Calculated properties

diamond cubic Si (space group Fd-3m), C on Si's site next to interstitial N, charge 0, spin 1/2, about C1 symmetry, nucleus: Si with 4 Si at 2.32 to 2.41 Å, 2.37 Å from the atom with the most spin
functional: r²SCAN on HSE06 geometries
net spin within the atom's Voronoi cell: 0.038 electrons

sinoite (Si2N2O), O-site vacancy complexed with a H interstitial defect, charge -2, spin 1/2, about C1 symmetry, nucleus: Si with 1 H at 1.56 Å, 3 N at 1.89 to 2.03 Å and 1 Si at 2.29 Å, with the most spin
functional: PBEsol on HSE06 geometries
net spin within the atom's Voronoi cell: 0.285 electrons

quartz (SiO2) (space group P3221), substitutional Zr impurity at the Si site complexed with a H interstitial defect, charge 0, spin 1/2, about C1 symmetry, nucleus: Si with 4 O at 1.61 to 1.67 Å, 3.14 Å from the atom with the most spin
functional: r²SCAN on HSE06 geometries
remark: this charge is never the stable one
net spin within the atom's Voronoi cell: 0.081 electrons

β-Si3N4, substitutional B impurity at the Si site complexed with a substitutional O impurity at the N site, charge -1, spin 1/2, on the N site with 3 Si at a mean 1.74 Å, about C1 symmetry, nucleus: Si with 4 N at 1.71 to 1.80 Å and 1 B at 2.27 Å, 2.27 Å from the atom with the most spin
functional: HSE06
remark: this charge is never the stable one
net spin within the atom's Voronoi cell: 0.112 electrons
site-projected net spin of s character (PAW sphere): 0.001 electrons
p contribution to the site's PAW-sphere spin magnetisation: 0.030 electrons
N_d↑ − N_d↓ in the atom's PAW sphere: 0.030 electrons

m-HfO2, Ta interstitial defect, charge +2, spin 1/2, about C1 symmetry, nucleus: Ta with 7 O at 2.07 to 2.39 Å and 2 Hf at 2.54 to 2.76 Å, part of the defect and with the most spin
functional: DD-PBE0 on HSE06 geometries
net spin within the atom's Voronoi cell: 0.491 electrons

zincblende GaP, substitutional O impurity at the P site, charge 0, spin 1/2, about C3v symmetry, nucleus: P with 4 Ga at 2.35 to 2.39 Å, 4.42 Å from the atom with the most spin, mean of 6 alike
functional: HSE06
net spin within the atom's Voronoi cell: 0.008 electrons
p contribution to the site's PAW-sphere spin magnetisation: 0.003 electrons
N_d↑ − N_d↓ in the atom's PAW sphere: 0.001 electrons

4H-SiC (space group P63mc), B on C's site next to N on C's site, 4H polytype, charge +1, spin 1/2, on the hexagonal site of C and the quasi-cubic site of C, about C1 symmetry, nucleus: Si with 3 C at 1.87 to 1.90 Å and 1 B at 2.00 Å, 2.0 Å from the atom with the most spin
functional: PBEsol on HSE06 geometries
net spin within the atom's Voronoi cell: 0.072 electrons

zincblende Si0.5Ge0.5, substitutional C impurity at the Si site complexed with a Si-site vacancy, an ordered alloy, charge +1, spin 1/2, about Cs symmetry, nucleus: Si with 4 Ge at 2.39 to 2.44 Å, 5.63 Å from the atom with the most spin
functional: r²SCAN on HSE06 geometries
remark: sensitive to the k-mesh
net spin within the atom's Voronoi cell: 0.022 electrons

zincblende GaAs, substitutional N impurity at the As site complexed with an As-site vacancy, charge 0, spin 1/2, about C1 symmetry, nucleus: As with 4 Ga at 2.44 to 2.56 Å, 2.56 Å from the atom with the most spin
functional: DD-PBE0 on HSE06 geometries
remark: this charge is never the stable one
net spin within the atom's Voronoi cell: 0.073 electrons

hexagonal La2O3 (space group P-3m1), substitutional C impurity at the O site, charge -1, spin 1/2, on the O site with 6 La at a mean 2.73 Å, about D3d symmetry, nucleus: La with 6 O at 2.39 to 2.78 Å and 1 C at 2.73 Å, 2.73 Å from the atom with the most spin, mean of 6 alike
functional: r²SCAN on HSE06 geometries
net spin within the atom's Voronoi cell: 0.021 electrons

diamond-cubic Ge (space group Fd-3m), B-vacancy complex, at the measured lattice, charge 0, spin 1/2, about Cs symmetry, nucleus: Ge with 4 Ge at 2.45 to 2.46 Å, 4.09 Å from the atom with the most spin
functional: PBEsol on HSE06 geometries
remark: sensitive to the k-mesh
net spin within the atom's Voronoi cell: 0.033 electrons